Relaxed structures from a DFT study of HNMe2 adsorbed on α-quartz SiO2(10-10) with 7.6 vicinal silanols per nm²

They can include metastable forms and reference structures, such as a clean host or a free molecule. Learned potentials proposed many of the starting structures, and made any amorphous part.

A slab (C2H27NO70Si30), relaxed in r2SCAN+rVV10 with the first 50 atoms held:
130
Lattice="11.1211 0 0 0.9374 11.7659 0 0 0 30" pbc="T T F"
O 2.27 1.44 5
O 9.13 3.794 5
O 4.869 6.147 5
O 11.729 8.5 5
O 7.468 10.853 5
H 1.326 1.627 5.058
H 8.186 3.98 5.058
H 3.925 6.333 5.058
H 10.785 8.686 5.058
H 6.524 11.04 5.058
H 9.507 0.821 5.15
H 5.245 3.174 5.15
H 0.985 5.527 5.15
H 7.845 7.88 5.15
H 3.584 10.234 5.15
O 10.154 1.363 5.607
O 5.894 3.716 5.607
O 1.633 6.069 5.607
O 8.493 8.422 5.607
O 4.232 10.776 5.607
Si 2.844 0.477 6.166
Si 9.704 2.83 6.166
Si 5.443 5.183 6.166
Si 1.182 7.536 6.166
Si 8.042 9.889 6.166
O 4.239 1.069 6.729
O 11.099 3.422 6.729
O 6.838 5.776 6.729
O 2.577 8.129 6.729
O 9.437 10.482 6.729
O 1.736 0.404 7.335
O 8.596 2.757 7.335
O 4.335 5.111 7.335
O 11.195 7.464 7.335
O 6.935 9.817 7.335
O 6.589 1.14 7.897
O 2.328 3.493 7.897
O 9.188 5.846 7.897
O 4.928 8.199 7.897
O 11.788 10.553 7.897
Si 5.005 1.33 8.123
Si 0.744 3.684 8.123
Si 7.604 6.037 8.123
Si 3.343 8.39 8.123
Si 10.203 10.743 8.123
Si 8.002 1.723 8.425
Si 3.741 4.076 8.425
Si 10.601 6.429 8.425
Si 6.34 8.782 8.425
Si 2.079 11.135 8.425
O 9.009 0.483 8.651
O 4.745 2.837 8.651
O 0.482 5.188 8.654
O 7.342 7.541 8.652
O 3.08 9.894 8.652
O 4.445 0.283 9.224
O 11.324 2.631 9.214
O 7.05 4.993 9.229
O 2.799 7.345 9.225
O 9.61 9.684 9.187
O 0.956 0.154 9.822
O 7.815 2.511 9.815
O 3.556 4.869 9.818
O 10.389 7.211 9.815
O 6.128 9.567 9.818
Si 0.681 1.642 10.389
Si 7.472 3.973 10.404
Si 3.203 6.333 10.409
Si 10.006 8.677 10.378
Si 5.826 11.044 10.412
O 2.047 2.215 11.055
O 8.795 4.547 11.143
O 11.31 9.282 11.112
O 7.154 11.633 11.105
O 4.503 6.902 11.197
O 6.227 3.825 11.423
O 1.918 6.203 11.379
O 8.745 8.528 11.368
O 10.619 1.587 11.471
O 4.588 10.912 11.453
O 8.618 0.022 12.162
O 2.575 9.304 12.205
O 11.135 4.655 12.417
Si 7.028 0.131 12.494
O 4.307 2.284 12.453
Si 2.725 2.566 12.477
Si 9.544 4.901 12.527
O 6.845 7.043 12.465
Si 1.009 9.598 12.456
Si 10.036 0.619 12.63
Si 5.255 7.253 12.584
Si 3.984 9.993 12.636
Si 5.788 2.914 12.692
Si 1.471 5.324 12.66
Si 8.322 7.691 12.692
O 6.8 1.693 12.922
O 2.522 4.115 12.863
O 9.34 6.452 12.9
O 11.99 11.15 12.867
O 4.992 8.79 13.007
O 2.075 1.63 13.663
O 8.989 3.941 13.732
O 11.605 8.644 13.68
O 7.537 10.913 13.656
O 4.728 6.259 13.776
H 2.5 0.009 13.885
H 1.136 1.745 13.885
H 10.664 8.692 13.925
H 8.141 9.569 13.88
O 10.083 1.453 14.021
H 9.658 2.335 14.008
O 5.923 3.817 14.036
H 8.047 3.989 13.963
H 5.486 4.694 14.022
O 1.632 6.216 14.001
H 3.783 6.28 13.998
H 1.204 7.099 13.99
O 8.516 8.62 13.989
O 3.803 10.868 13.992
H 6.711 11.153 14.708
H 4.55 1.472 15.213
H 5.118 10.955 15.287
N 6.04 11.261 15.624
C 5.035 0.913 16.012
H 6.045 1.296 16.146
H 6.606 9.355 16.271
C 6.562 10.368 16.668
H 4.467 1.034 16.934
H 7.571 10.686 16.929
H 5.928 10.396 17.554

A slab (C2H27NO70Si30), relaxed in r2SCAN+rVV10 with the first 50 atoms held:
130
Lattice="11.1211 0 0 0.9374 11.7659 0 0 0 30" pbc="T T F"
O 2.27 1.44 5
O 9.13 3.794 5
O 4.869 6.147 5
O 11.729 8.5 5
O 7.468 10.853 5
H 1.326 1.627 5.058
H 8.186 3.98 5.058
H 3.925 6.333 5.058
H 10.785 8.686 5.058
H 6.524 11.04 5.058
H 9.507 0.821 5.15
H 5.245 3.174 5.15
H 0.985 5.527 5.15
H 7.845 7.88 5.15
H 3.584 10.234 5.15
O 10.154 1.363 5.607
O 5.894 3.716 5.607
O 1.633 6.069 5.607
O 8.493 8.422 5.607
O 4.232 10.776 5.607
Si 2.844 0.477 6.166
Si 9.704 2.83 6.166
Si 5.443 5.183 6.166
Si 1.182 7.536 6.166
Si 8.042 9.889 6.166
O 4.239 1.069 6.729
O 11.099 3.422 6.729
O 6.838 5.776 6.729
O 2.577 8.129 6.729
O 9.437 10.482 6.729
O 1.736 0.404 7.335
O 8.596 2.757 7.335
O 4.335 5.111 7.335
O 11.195 7.464 7.335
O 6.935 9.817 7.335
O 6.589 1.14 7.897
O 2.328 3.493 7.897
O 9.188 5.846 7.897
O 4.928 8.199 7.897
O 11.788 10.553 7.897
Si 5.005 1.33 8.123
Si 0.744 3.684 8.123
Si 7.604 6.037 8.123
Si 3.343 8.39 8.123
Si 10.203 10.743 8.123
Si 8.002 1.723 8.425
Si 3.741 4.076 8.425
Si 10.601 6.429 8.425
Si 6.34 8.782 8.425
Si 2.079 11.135 8.425
O 9.009 0.483 8.651
O 4.745 2.837 8.651
O 0.482 5.188 8.654
O 7.342 7.541 8.652
O 3.08 9.894 8.652
O 4.444 0.283 9.224
O 11.325 2.631 9.215
O 7.05 4.993 9.229
O 2.8 7.345 9.225
O 9.609 9.684 9.186
O 0.956 0.154 9.822
O 7.815 2.51 9.815
O 3.556 4.87 9.818
O 10.389 7.211 9.815
O 6.129 9.567 9.818
Si 0.682 1.642 10.389
Si 7.472 3.973 10.404
Si 3.204 6.333 10.41
Si 10.006 8.677 10.377
Si 5.826 11.044 10.412
O 2.048 2.214 11.056
O 8.795 4.546 11.144
O 11.31 9.282 11.11
O 7.154 11.634 11.104
O 4.502 6.902 11.198
O 6.227 3.824 11.424
O 1.918 6.203 11.379
O 8.746 8.528 11.368
O 10.62 1.588 11.471
O 4.588 10.912 11.452
O 8.619 0.023 12.162
O 2.575 9.304 12.204
O 11.135 4.654 12.418
Si 7.028 0.131 12.493
O 4.307 2.283 12.453
Si 2.725 2.566 12.478
Si 9.544 4.9 12.528
O 6.844 7.044 12.466
Si 1.008 9.598 12.455
Si 10.036 0.619 12.63
Si 5.254 7.254 12.585
Si 3.983 9.994 12.636
Si 5.788 2.913 12.693
Si 1.471 5.323 12.661
Si 8.322 7.69 12.693
O 6.8 1.692 12.923
O 2.522 4.115 12.864
O 9.339 6.45 12.9
O 11.99 11.15 12.866
O 4.991 8.791 13.008
O 2.074 1.63 13.663
O 8.99 3.94 13.733
O 11.605 8.644 13.679
O 7.538 10.911 13.653
O 4.729 6.26 13.777
H 2.497 0.012 13.882
H 1.136 1.746 13.887
H 10.664 8.692 13.924
H 8.144 9.568 13.88
O 10.084 1.452 14.021
H 9.658 2.334 14.009
O 5.922 3.816 14.037
H 8.047 3.988 13.963
H 5.484 4.693 14.022
O 1.631 6.216 14.001
H 3.783 6.28 13.998
H 1.203 7.099 13.99
O 8.519 8.619 13.99
O 3.8 10.87 13.99
H 6.711 11.134 14.71
H 4.628 1.469 15.294
H 5.111 10.955 15.269
N 6.038 11.221 15.625
C 5.073 0.856 16.075
H 6.093 1.195 16.249
H 6.536 9.271 16.19
C 6.523 10.265 16.631
H 7.54 10.537 16.912
H 4.489 0.954 16.991
H 5.884 10.276 17.514

A slab (C2H27NO70Si30), relaxed in r2SCAN+rVV10 with the first 50 atoms held:
130
Lattice="11.1211 0 0 0.9374 11.7659 0 0 0 30" pbc="T T F"
O 2.27 1.44 5
O 9.13 3.794 5
O 4.869 6.147 5
O 11.729 8.5 5
O 7.468 10.853 5
H 1.326 1.627 5.058
H 8.186 3.98 5.058
H 3.925 6.333 5.058
H 10.785 8.686 5.058
H 6.524 11.04 5.058
H 9.507 0.821 5.15
H 5.245 3.174 5.15
H 0.985 5.527 5.15
H 7.845 7.88 5.15
H 3.584 10.234 5.15
O 10.154 1.363 5.607
O 5.894 3.716 5.607
O 1.633 6.069 5.607
O 8.493 8.422 5.607
O 4.232 10.776 5.607
Si 2.844 0.477 6.166
Si 9.704 2.83 6.166
Si 5.443 5.183 6.166
Si 1.182 7.536 6.166
Si 8.042 9.889 6.166
O 4.239 1.069 6.729
O 11.099 3.422 6.729
O 6.838 5.776 6.729
O 2.577 8.129 6.729
O 9.437 10.482 6.729
O 1.736 0.404 7.335
O 8.596 2.757 7.335
O 4.335 5.111 7.335
O 11.195 7.464 7.335
O 6.935 9.817 7.335
O 6.589 1.14 7.897
O 2.328 3.493 7.897
O 9.188 5.846 7.897
O 4.928 8.199 7.897
O 11.788 10.553 7.897
Si 5.005 1.33 8.123
Si 0.744 3.684 8.123
Si 7.604 6.037 8.123
Si 3.343 8.39 8.123
Si 10.203 10.743 8.123
Si 8.002 1.723 8.425
Si 3.741 4.076 8.425
Si 10.601 6.429 8.425
Si 6.34 8.782 8.425
Si 2.079 11.135 8.425
O 9.004 0.481 8.654
O 4.742 2.834 8.651
O 0.481 5.188 8.651
O 7.348 7.543 8.651
O 3.083 9.896 8.652
O 4.451 0.286 9.229
O 11.321 2.639 9.225
O 7.01 4.978 9.187
O 2.783 7.343 9.223
O 9.663 9.69 9.214
O 0.956 0.163 9.818
O 7.79 2.505 9.815
O 3.53 4.861 9.818
O 10.415 7.213 9.822
O 6.154 9.57 9.815
Si 0.604 1.627 10.409
Si 7.407 3.971 10.378
Si 3.227 6.338 10.412
Si 10.14 8.701 10.389
Si 5.81 11.032 10.404
O 8.713 4.576 11.11
O 4.557 6.928 11.102
O 11.506 9.273 11.057
O 7.132 11.606 11.144
O 1.904 2.195 11.196
O 10.44 1.497 11.38
O 6.148 3.823 11.369
O 4.565 10.884 11.423
O 1.991 6.207 11.454
O 8.956 8.646 11.471
O 11.099 4.599 12.204
O 6.956 7.081 12.166
O 9.473 11.714 12.417
Si 6.945 0.195 12.528
O 4.246 2.336 12.462
Si 9.532 4.892 12.454
Si 5.365 7.191 12.493
O 2.645 9.344 12.454
Si 1.062 9.625 12.478
Si 2.656 2.547 12.582
Si 1.386 5.287 12.637
Si 8.374 7.679 12.631
Si 9.993 0.617 12.661
Si 5.722 2.984 12.692
Si 4.126 9.973 12.692
O 6.741 1.745 12.901
O 9.392 6.445 12.866
O 5.138 8.752 12.922
O 11.981 11.174 12.864
O 2.394 4.083 13.006
O 9.007 3.938 13.679
O 4.932 6.207 13.653
O 11.535 8.689 13.664
O 7.328 11 13.733
O 2.13 1.552 13.775
H 8.066 3.987 13.924
H 5.539 4.86 13.881
H 0.84 7.067 13.887
H 10.596 8.804 13.887
O 10.153 1.509 14.001
H 1.185 1.573 13.997
H 9.725 2.393 13.99
O 5.915 3.913 13.99
O 1.206 6.161 13.993
O 8.423 8.513 14.021
H 7.997 9.395 14.009
O 4.263 10.877 14.036
H 6.385 11.048 13.963
H 3.825 11.754 14.021
H 4.111 6.442 14.706
H 2.86 8.513 15.208
H 2.524 6.227 15.299
N 3.444 6.546 15.627
C 3.36 7.966 16.005
H 4.366 8.364 16.128
H 4.041 4.653 16.284
C 3.986 5.668 16.674
H 4.992 6.002 16.925
H 2.798 8.085 16.932
H 3.358 5.694 17.564

A slab (C2H27NO70Si30), relaxed in r2SCAN+rVV10 with the first 50 atoms held:
130
Lattice="11.1211 0 0 0.9374 11.7659 0 0 0 30" pbc="T T F"
O 2.27 1.44 5
O 9.13 3.794 5
O 4.869 6.147 5
O 11.729 8.5 5
O 7.468 10.853 5
H 1.326 1.627 5.058
H 8.186 3.98 5.058
H 3.925 6.333 5.058
H 10.785 8.686 5.058
H 6.524 11.04 5.058
H 9.507 0.821 5.15
H 5.245 3.174 5.15
H 0.985 5.527 5.15
H 7.845 7.88 5.15
H 3.584 10.234 5.15
O 10.154 1.363 5.607
O 5.894 3.716 5.607
O 1.633 6.069 5.607
O 8.493 8.422 5.607
O 4.232 10.776 5.607
Si 2.844 0.477 6.166
Si 9.704 2.83 6.166
Si 5.443 5.183 6.166
Si 1.182 7.536 6.166
Si 8.042 9.889 6.166
O 4.239 1.069 6.729
O 11.099 3.422 6.729
O 6.838 5.776 6.729
O 2.577 8.129 6.729
O 9.437 10.482 6.729
O 1.736 0.404 7.335
O 8.596 2.757 7.335
O 4.335 5.111 7.335
O 11.195 7.464 7.335
O 6.935 9.817 7.335
O 6.589 1.14 7.897
O 2.328 3.493 7.897
O 9.188 5.846 7.897
O 4.928 8.199 7.897
O 11.788 10.553 7.897
Si 5.005 1.33 8.123
Si 0.744 3.684 8.123
Si 7.604 6.037 8.123
Si 3.343 8.39 8.123
Si 10.203 10.743 8.123
Si 8.002 1.723 8.425
Si 3.741 4.076 8.425
Si 10.601 6.429 8.425
Si 6.34 8.782 8.425
Si 2.079 11.135 8.425
O 9.009 0.483 8.651
O 4.745 2.837 8.651
O 0.482 5.188 8.654
O 7.342 7.541 8.652
O 3.08 9.894 8.652
O 4.445 0.283 9.224
O 11.325 2.631 9.214
O 7.05 4.993 9.23
O 2.8 7.345 9.226
O 9.608 9.683 9.185
O 0.957 0.154 9.822
O 7.814 2.51 9.815
O 3.557 4.87 9.818
O 10.388 7.21 9.814
O 6.129 9.567 9.818
Si 0.683 1.642 10.389
Si 7.472 3.972 10.405
Si 3.204 6.333 10.411
Si 10.004 8.677 10.377
Si 5.825 11.043 10.412
O 2.049 2.216 11.054
O 8.796 4.544 11.143
O 11.307 9.282 11.111
O 7.152 11.633 11.107
O 4.501 6.902 11.201
O 6.228 3.823 11.426
O 1.917 6.202 11.379
O 8.743 8.526 11.367
O 4.585 10.91 11.45
O 10.622 1.589 11.472
O 8.619 0.026 12.158
O 2.571 9.302 12.202
O 11.136 4.653 12.419
Si 7.029 0.13 12.495
O 4.306 2.282 12.452
Si 2.724 2.566 12.478
Si 9.544 4.899 12.527
O 6.843 7.048 12.472
Si 1.005 9.597 12.455
Si 10.036 0.62 12.629
Si 5.252 7.256 12.588
Si 3.978 9.994 12.633
Si 5.786 2.911 12.694
Si 1.471 5.323 12.66
Si 8.323 7.69 12.693
O 6.798 1.69 12.926
O 2.523 4.115 12.863
O 9.338 6.449 12.898
O 11.989 11.149 12.866
O 4.987 8.793 13.012
O 2.071 1.63 13.661
O 8.989 3.939 13.733
O 11.602 8.643 13.679
O 7.546 10.907 13.655
O 4.727 6.263 13.782
H 2.489 0.017 13.874
H 1.132 1.75 13.884
H 10.66 8.69 13.923
H 8.154 9.569 13.878
O 10.084 1.452 14.021
H 9.657 2.333 14.01
O 5.918 3.814 14.039
H 8.047 3.987 13.963
H 5.48 4.691 14.024
O 1.632 6.216 14.001
H 3.781 6.281 14
H 1.202 7.099 13.989
O 8.527 8.619 13.989
O 3.792 10.875 13.985
H 6.712 11.105 14.718
H 5.095 10.979 15.235
H 4.787 1.464 15.434
N 6.03 11.165 15.624
H 6.377 9.147 16.043
C 5.145 0.759 16.183
H 6.178 1.003 16.428
C 6.43 10.103 16.56
H 7.46 10.276 16.87
H 4.526 0.832 17.077
H 5.779 10.094 17.434

A slab (C2H27NO70Si30), relaxed in r2SCAN+rVV10 with the first 50 atoms held:
130
Lattice="11.1211 0 0 0.9374 11.7659 0 0 0 30" pbc="T T F"
O 2.27 1.44 5
O 9.13 3.794 5
O 4.869 6.147 5
O 11.729 8.5 5
O 7.468 10.853 5
H 1.326 1.627 5.058
H 8.186 3.98 5.058
H 3.925 6.333 5.058
H 10.785 8.686 5.058
H 6.524 11.04 5.058
H 9.507 0.821 5.15
H 5.245 3.174 5.15
H 0.985 5.527 5.15
H 7.845 7.88 5.15
H 3.584 10.234 5.15
O 10.154 1.363 5.607
O 5.894 3.716 5.607
O 1.633 6.069 5.607
O 8.493 8.422 5.607
O 4.232 10.776 5.607
Si 2.844 0.477 6.166
Si 9.704 2.83 6.166
Si 5.443 5.183 6.166
Si 1.182 7.536 6.166
Si 8.042 9.889 6.166
O 4.239 1.069 6.729
O 11.099 3.422 6.729
O 6.838 5.776 6.729
O 2.577 8.129 6.729
O 9.437 10.482 6.729
O 1.736 0.404 7.335
O 8.596 2.757 7.335
O 4.335 5.111 7.335
O 11.195 7.464 7.335
O 6.935 9.817 7.335
O 6.589 1.14 7.897
O 2.328 3.493 7.897
O 9.188 5.846 7.897
O 4.928 8.199 7.897
O 11.788 10.553 7.897
Si 5.005 1.33 8.123
Si 0.744 3.684 8.123
Si 7.604 6.037 8.123
Si 3.343 8.39 8.123
Si 10.203 10.743 8.123
Si 8.002 1.723 8.425
Si 3.741 4.076 8.425
Si 10.601 6.429 8.425
Si 6.34 8.782 8.425
Si 2.079 11.135 8.425
O 9.003 0.481 8.652
O 4.741 2.834 8.651
O 0.488 5.19 8.65
O 7.345 7.543 8.652
O 3.081 9.894 8.654
O 4.461 0.285 9.225
O 11.271 2.625 9.187
O 7.043 4.99 9.223
O 2.804 7.337 9.215
O 9.65 9.699 9.229
O 0.93 0.151 9.814
O 7.791 2.508 9.818
O 3.556 4.86 9.822
O 10.414 7.216 9.815
O 6.155 9.575 9.818
Si 0.547 1.618 10.377
Si 7.488 3.985 10.411
Si 3.282 6.348 10.389
Si 10.072 8.678 10.405
Si 5.803 11.039 10.41
O 1.852 2.222 11.11
O 8.817 4.576 11.101
O 4.648 6.92 11.056
O 11.395 9.252 11.144
O 7.102 11.607 11.197
O 10.409 1.468 11.369
O 8.827 8.53 11.425
O 4.518 10.909 11.38
O 6.252 3.853 11.453
O 2.099 6.295 11.472
O 4.238 2.245 12.204
O 11.219 4.729 12.16
O 2.614 9.359 12.418
Si 2.672 2.538 12.454
Si 9.628 4.838 12.491
O 6.907 6.989 12.454
Si 5.325 7.271 12.478
Si 1.023 9.606 12.528
O 9.445 11.749 12.464
Si 6.918 0.193 12.583
Si 5.647 2.934 12.636
Si 1.515 5.326 12.63
Si 9.985 0.63 12.692
Si 8.388 7.619 12.693
Si 4.071 10.029 12.661
O 2.532 4.091 12.866
O 9.4 6.398 12.923
O 5.122 8.82 12.864
O 11.94 11.156 12.899
O 6.655 1.73 13.007
O 9.199 3.85 13.649
O 2.147 1.584 13.679
O 4.675 6.335 13.664
O 11.59 8.646 13.733
O 7.33 10.965 13.776
H 1.206 1.632 13.924
H 9.806 2.506 13.878
H 5.101 4.715 13.885
H 3.737 6.451 13.887
H 2.866 0.039 13.99
O 10.179 1.558 13.99
O 5.467 3.808 13.992
O 1.561 6.158 14.022
H 1.136 7.04 14.009
O 8.524 8.522 14.037
H 10.647 8.694 13.963
H 8.086 9.399 14.023
O 4.231 10.921 14.002
H 6.384 10.986 13.998
H 8.377 4.079 14.705
H 6.784 3.882 15.282
H 7.182 6.164 15.272
N 7.709 4.169 15.625
C 7.661 5.577 16.052
H 8.256 2.239 16.214
H 8.678 5.942 16.193
C 8.224 3.239 16.641
H 9.236 3.538 16.909
H 7.098 5.678 16.98
H 7.592 3.249 17.529

A slab (C2H27NO70Si30), relaxed in r2SCAN+rVV10 with the first 50 atoms held:
130
Lattice="11.1211 0 0 0.9374 11.7659 0 0 0 30" pbc="T T F"
O 2.27 1.44 5
O 9.13 3.794 5
O 4.869 6.147 5
O 11.729 8.5 5
O 7.468 10.853 5
H 1.326 1.627 5.058
H 8.186 3.98 5.058
H 3.925 6.333 5.058
H 10.785 8.686 5.058
H 6.524 11.04 5.058
H 9.507 0.821 5.15
H 5.245 3.174 5.15
H 0.985 5.527 5.15
H 7.845 7.88 5.15
H 3.584 10.234 5.15
O 10.154 1.363 5.607
O 5.894 3.716 5.607
O 1.633 6.069 5.607
O 8.493 8.422 5.607
O 4.232 10.776 5.607
Si 2.844 0.477 6.166
Si 9.704 2.83 6.166
Si 5.443 5.183 6.166
Si 1.182 7.536 6.166
Si 8.042 9.889 6.166
O 4.239 1.069 6.729
O 11.099 3.422 6.729
O 6.838 5.776 6.729
O 2.577 8.129 6.729
O 9.437 10.482 6.729
O 1.736 0.404 7.335
O 8.596 2.757 7.335
O 4.335 5.111 7.335
O 11.195 7.464 7.335
O 6.935 9.817 7.335
O 6.589 1.14 7.897
O 2.328 3.493 7.897
O 9.188 5.846 7.897
O 4.928 8.199 7.897
O 11.788 10.553 7.897
Si 5.005 1.33 8.123
Si 0.744 3.684 8.123
Si 7.604 6.037 8.123
Si 3.343 8.39 8.123
Si 10.203 10.743 8.123
Si 8.002 1.723 8.425
Si 3.741 4.076 8.425
Si 10.601 6.429 8.425
Si 6.34 8.782 8.425
Si 2.079 11.135 8.425
O 9.005 0.484 8.651
O 4.743 2.834 8.654
O 0.482 5.188 8.651
O 7.341 7.541 8.652
O 3.087 9.896 8.651
O 4.465 0.277 9.214
O 11.312 2.64 9.23
O 7.061 4.992 9.226
O 2.748 7.331 9.186
O 9.643 9.696 9.223
O 0.954 0.157 9.815
O 7.818 2.517 9.818
O 3.529 4.858 9.814
O 10.39 7.213 9.818
O 6.155 9.567 9.822
Si 0.612 1.619 10.405
Si 7.465 3.981 10.41
Si 3.144 6.324 10.377
Si 10.086 8.69 10.412
Si 5.881 11.055 10.389
O 1.936 2.191 11.143
O 4.447 6.929 11.111
O 11.413 9.28 11.107
O 7.248 11.628 11.054
O 8.762 4.55 11.201
O 10.49 1.47 11.427
O 6.178 3.849 11.378
O 1.883 6.173 11.367
O 8.846 8.557 11.45
O 4.7 11.002 11.473
O 6.833 6.949 12.204
O 2.696 9.439 12.157
O 4.276 2.299 12.419
Si 6.986 0.212 12.477
Si 2.684 2.545 12.527
O 11.104 4.694 12.471
Si 5.266 7.244 12.456
Si 1.107 9.543 12.494
O 9.505 11.694 12.451
Si 9.513 4.903 12.588
Si 8.24 7.641 12.634
Si 4.113 10.032 12.63
Si 10.048 0.557 12.693
Si 5.732 2.969 12.66
Si 1.463 5.337 12.693
O 6.785 1.762 12.863
O 2.479 4.096 12.897
O 5.128 8.796 12.867
O 11.997 11.102 12.926
O 9.249 6.44 13.012
O 2.129 1.586 13.732
O 4.742 6.289 13.679
O 0.687 8.553 13.654
O 7.27 11.043 13.661
O 8.988 3.909 13.781
H 3.8 6.336 13.923
H 1.294 7.216 13.878
H 7.689 9.429 13.875
H 6.332 11.162 13.884
O 10.18 1.461 14.039
H 1.187 1.634 13.963
H 9.742 2.337 14.024
O 5.893 3.863 14.001
H 8.042 3.928 14
H 5.464 4.745 13.989
O 1.667 6.265 13.989
O 8.055 8.522 13.985
O 4.159 10.864 14.022
H 3.733 11.746 14.01
H 10.975 8.752 14.716
H 9.359 8.628 15.239
H 9.991 10.88 15.429
N 10.295 8.815 15.625
H 10.642 6.798 16.048
C 10.351 10.177 16.178
H 11.386 10.42 16.418
C 10.698 7.756 16.562
H 11.728 7.929 16.869
H 9.737 10.253 17.076
H 10.049 7.75 17.438

A slab (C2H27NO70Si30), relaxed in r2SCAN+rVV10 with the first 50 atoms held:
130
Lattice="11.1211 0 0 0.9374 11.7659 0 0 0 30" pbc="T T F"
O 2.27 1.44 5
O 9.13 3.794 5
O 4.869 6.147 5
O 11.729 8.5 5
O 7.468 10.853 5
H 1.326 1.627 5.058
H 8.186 3.98 5.058
H 3.925 6.333 5.058
H 10.785 8.686 5.058
H 6.524 11.04 5.058
H 9.507 0.821 5.15
H 5.245 3.174 5.15
H 0.985 5.527 5.15
H 7.845 7.88 5.15
H 3.584 10.234 5.15
O 10.154 1.363 5.607
O 5.894 3.716 5.607
O 1.633 6.069 5.607
O 8.493 8.422 5.607
O 4.232 10.776 5.607
Si 2.844 0.477 6.166
Si 9.704 2.83 6.166
Si 5.443 5.183 6.166
Si 1.182 7.536 6.166
Si 8.042 9.889 6.166
O 4.239 1.069 6.729
O 11.099 3.422 6.729
O 6.838 5.776 6.729
O 2.577 8.129 6.729
O 9.437 10.482 6.729
O 1.736 0.404 7.335
O 8.596 2.757 7.335
O 4.335 5.111 7.335
O 11.195 7.464 7.335
O 6.935 9.817 7.335
O 6.589 1.14 7.897
O 2.328 3.493 7.897
O 9.188 5.846 7.897
O 4.928 8.199 7.897
O 11.788 10.553 7.897
Si 5.005 1.33 8.123
Si 0.744 3.684 8.123
Si 7.604 6.037 8.123
Si 3.343 8.39 8.123
Si 10.203 10.743 8.123
Si 8.002 1.723 8.425
Si 3.741 4.076 8.425
Si 10.601 6.429 8.425
Si 6.34 8.782 8.425
Si 2.079 11.135 8.425
O 9.008 0.483 8.651
O 4.745 2.837 8.65
O 0.482 5.188 8.653
O 7.342 7.541 8.652
O 3.081 9.895 8.652
O 4.447 0.284 9.225
O 11.324 2.633 9.218
O 7.052 4.992 9.226
O 2.792 7.343 9.219
O 9.619 9.687 9.195
O 0.952 0.154 9.821
O 7.816 2.51 9.817
O 3.547 4.866 9.817
O 10.391 7.211 9.816
O 6.129 9.567 9.818
Si 0.67 1.638 10.393
Si 7.475 3.975 10.403
Si 3.198 6.332 10.404
Si 10.025 8.68 10.384
Si 5.821 11.041 10.412
O 2.028 2.208 11.074
O 8.798 4.549 11.144
O 11.335 9.276 11.114
O 7.162 11.622 11.099
O 4.505 6.896 11.176
O 6.226 3.832 11.417
O 1.918 6.207 11.382
O 8.767 8.539 11.381
O 10.592 1.572 11.462
O 4.595 10.922 11.458
O 2.603 9.315 12.225
O 9.542 11.764 12.202
O 4.309 2.289 12.437
O 11.14 4.652 12.418
O 6.853 7.012 12.418
Si 7.014 0.158 12.481
Si 2.724 2.561 12.488
Si 9.55 4.901 12.527
Si 1.036 9.598 12.459
Si 10.031 0.611 12.637
Si 5.265 7.247 12.557
Si 5.779 2.929 12.686
Si 1.477 5.322 12.663
Si 8.315 7.674 12.677
Si 4.019 10.003 12.663
O 6.805 1.712 12.915
O 2.528 4.115 12.861
O 9.348 6.453 12.902
O 11.989 11.149 12.871
O 5.031 8.785 12.971
O 2.093 1.632 13.682
O 8.991 3.942 13.732
O 11.63 8.641 13.682
O 7.458 10.953 13.653
O 4.74 6.257 13.754
H 1.156 1.737 13.912
H 10.693 8.692 13.93
H 8.07 9.513 13.893
H 3.505 11.757 13.938
O 10.068 1.451 14.024
H 9.653 2.338 14.003
O 5.926 3.832 14.028
H 8.048 3.997 13.96
H 5.486 4.71 14.016
O 1.636 6.21 14.005
H 3.799 6.292 13.993
H 1.217 7.098 13.994
O 8.46 8.595 13.992
O 3.872 10.854 14.022
H 7.174 11.323 14.686
H 4.178 0.891 15.397
H 5.601 1.905 15.693
H 5.272 10.222 15.878
C 5.041 1.039 16.044
N 6.825 11.606 15.971
H 6.833 9.548 16.377
H 6.745 0.002 16.489
C 6.16 10.398 16.482
H 4.69 1.222 17.064
H 5.87 10.511 17.531
